monoclinic Mo2Sc4C3S3 in C2/c
functional: r2SCAN meta-GGA
volume: 14.1 Å³ per atom